First-principles data

HSE06 predicts that SrAgO2 (C2/m) has a volume per atom of 16 Å³/atom.